DFT results

r2SCAN run on substitutional P on an Mo site at the coincidence interface between tetragonal MoSi2(110) and Ru(0001), substituting on the most compressed Mo site, one solute atom per 1.24 nm², matched at 7:19 surface cells, rotated by 4.2°, Ru strained by 1.6% and 1.3% (remark: not checked against measurements; an idealized interface, with no sites tried inside the Ru) finished: energy change on moving the solute from a substitutional site in bulk MoSi2 to the segregation site = -2.97 eV
RPBE run on Co substituting for Si at the (211) twin boundary in C11b MoSi2, one solute atom per 0.85 nm² (remark: not checked against measurements; the solute relaxes over 1 Å off that site) finished: ΔE_seg for the lowest-energy segregation site, bulk MoSi2 substitutional reference (negative = attractive) = -2.15 eV